{"formula": "CuC12As4N12F31", "sg": "P1", "xc": "HSE06+D3", "computed least direct gap [eV]": 2.86, "density [g/cm³]": 2.58}